First-principles data

* L11 CoPt: PBE DOS near E_F (about ±0.2 eV) 1.074 states/eV per atom, ⟨v_F⟩ 3.873 10⁵ m/s, spin polarization near the Fermi level -65.16 %, largest atomic spin magnetic moment 1.922 μB, energy relative to the CsCl-type phase -123.6 meV per atom [expt.: CoPt (CuAuI type, P4/mmm): ordered moment 1.6 μB (for Co, atomically ordered)]
* monoclinic rhodium silicide (P2_1/c, No. 14): r2SCAN DOS near E_F (about ±0.2 eV) 0.086 states/eV per atom
* cubic tetrairon nitride (Pm-3m, No. 221): LDA (VWN) DOS near E_F (about ±0.2 eV) 1.108 states/eV per atom, spin polarization near the Fermi level -20.31 %, largest atomic spin magnetic moment 2.818 μB [expt.: ordered moment 2.98 μB (E2_1 cubic, for Fe, 1a site)]
* NbMnN (I41md), +1% biaxial strain in the (001) plane: PBEsol DOS near E_F (about ±0.2 eV) 0.580 states/eV per atom, largest atomic spin magnetic moment 1.993 μB, elastic strain energy 2.960 meV per atom, average of the two in-plane principal stresses (tension taken as positive) 4.159 GPa
* orthorhombic Ti3TaSi4 (Pmmm, No. 47): PBEsol DOS near E_F (about ±0.2 eV) 0.579 states/eV per atom
* tetragonal NaHgP (P4/nmm, No. 129): revPBE (remark: doubtful) DOS near E_F (about ±0.2 eV) 0.035 states/eV per atom
* Zr2CS2 (I4/mmm), on the lattice of Ti2CS2: r2SCAN+D3(BJ) (remark: doubtful) DOS near E_F (about ±0.2 eV) 0.073 states/eV per atom
* tetragonal Pt2Ni2GeSi3 (P4mm, No. 99), +1% biaxial strain in the (001) plane: LDA DOS near E_F (about ±0.2 eV) 0.277 states/eV per atom
* cubic VSi (F-43m, No. 216): PBE DOS near E_F (about ±0.2 eV) 1.346 states/eV per atom, ⟨v_F⟩ 1.946 10⁵ m/s, largest atomic spin magnetic moment 0.570 μB, energy difference ΔE with respect to the Cmmm phase 1328 meV per atom
* FeMoAs2 (Pmn21), -3% biaxial strain in the (100) plane: PBE DOS near E_F (about ±0.2 eV) 0.561 states/eV per atom, spin polarization near the Fermi level -62.41 %, largest atomic spin magnetic moment 1.875 μB, elastic strain energy 22.72 meV per atom, average of the two in-plane principal stresses (tension taken as positive) -7.852 GPa
* tetragonal Fe3Pt2Ni3 (P4mm, No. 99): WC DOS near E_F (about ±0.2 eV) 0.936 states/eV per atom, spin polarization near the Fermi level -33.69 %, largest atomic spin magnetic moment 2.786 μB
* Hf2NbO6 (P-3m1): PW91 (remark: doubtful: the average over energy may be far from the value at the Fermi level itself, and can even change the other way) DOS near E_F (about ±0.2 eV) 0.699 states/eV per atom
* tetragonal TlGaBi2 (P4/mmm, No. 123): PBE DOS near E_F (about ±0.2 eV) 0.472 states/eV per atom, ⟨v_F⟩ 7.023 10⁵ m/s
* rhombohedral TiVC2 (R-3m, No. 166): PBE DOS near E_F (about ±0.2 eV) 0.418 states/eV per atom
* trigonal HfSiCSn (P3m1, No. 156): PBEsol DOS near E_F (about ±0.2 eV) 0.570 states/eV per atom, ⟨v_F⟩ 2.837 10⁵ m/s
* tetragonal HfWO4 (P4/mmm, No. 123): PW91 DOS near E_F (about ±0.2 eV) 0.767 states/eV per atom